{"compound": "Gd3Y13O24 (gadolinium yttrium oxide)", "space_group": "C2, monoclinic", "system": "T = 300 K", "method": "r²SCAN", "phonon frequency below which 50% of the heat is carried for a grain size of 100 nm [1/cm]": 70, "phonon frequency below which 90% of the heat is carried for a grain size of 100 nm [1/cm]": 166}
{"compound": "Ca2NI", "space_group": "P63/mmc, hexagonal", "system": "T = 600 K", "method": "r²SCAN", "phonon frequency below which 50% of the heat is carried for a grain size of 100 nm [1/cm]": 80, "phonon frequency below which 90% of the heat is carried for a grain size of 100 nm [1/cm]": 220}
{"compound": "BiSeBr", "space_group": "Pnma", "system": "at 300 K", "method": "r²SCAN+rVV10", "phonon frequency below which 50% of the heat is carried for a grain size of 100 nm [1/cm]": 32, "phonon frequency below which 90% of the heat is carried for a grain size of 100 nm [1/cm]": 90}
{"compound": "La2O2(CN2)", "space_group": "P-3m1, trigonal", "system": "T = 300 K", "method": "r²SCAN", "phonon frequency below which 50% of the heat is carried for a grain size of 100 nm [1/cm]": 83, "phonon frequency below which 90% of the heat is carried for a grain size of 100 nm [1/cm]": 159}
{"compound": "Ba3Rh2HfO9 (barium rhodium hafnium oxide)", "space_group": "P-3m1, trigonal", "system": "T = 300 K", "method": "r²SCAN", "phonon frequency below which 50% of the heat is carried for a grain size of 100 nm [1/cm]": 74, "phonon frequency below which 90% of the heat is carried for a grain size of 100 nm [1/cm]": 284}
{"compound": "CuMg(SO4)2", "space_group": "P21/c, monoclinic", "system": "T = 600 K", "method": "r²SCAN", "phonon frequency below which 50% of the heat is carried for a grain size of 100 nm [1/cm]": 70, "phonon frequency below which 90% of the heat is carried for a grain size of 100 nm [1/cm]": 261}
{"compound": "MnAl2Se3S", "space_group": "P1, triclinic", "system": "T = 600 K", "method": "r²SCAN", "phonon frequency below which 50% of the heat is carried for a grain size of 100 nm [1/cm]": 48, "phonon frequency below which 90% of the heat is carried for a grain size of 100 nm [1/cm]": 107}
{"compound": "MgNiCoF6 (magnesium nickel cobalt fluoride)", "space_group": "P-31c, trigonal", "system": "T = 300 K", "method": "r²SCAN+U", "phonon frequency below which 50% of the heat is carried for a grain size of 100 nm [1/cm]": 95, "phonon frequency below which 90% of the heat is carried for a grain size of 100 nm [1/cm]": 232}